Simulation summary

bare Co(0001), surface Co atom (bonded to 9 Co, and to Ga of the adsorbate; level with the adsorbate-free surface's top heavy atom; one of 2 alike) beside intact adsorbed GaMe3, coverage 1.19 per nm² | r²SCAN+rVV10 (remark: at best metastable, as a reacted form is lower) | shortest bond length Co-Co: 2.39 Å | longest bond length Co-Co: 2.51 Å | bond length Co-Ga (to the adsorbate): 2.59 Å